Computed values

Calculations on Mg2Cd3HgTe6 (Cm) with MACE-MPA-0 (machine-learned potential) yield a compression modulus of 33 GPa.